Computed values

r2SCAN+rVV10 predicts that a two-layer Mg$_{3}$Si$_{2}$O$_{5}$(OH)$_{4}$ slab has a gap between the layers' outermost nuclei of 2.11 Å.